Simulation summary

## tetragonal Al$_{2}$GeS in I$\bar{4}$2d
TASK results
mean electron effective mass: 0.31 m_e

## orthorhombic SiO$_{2}$ in Ama2, under an applied pressure of 16 GPa
mBJ results
hole mass (harmonic mean over directions): 4.059 m_e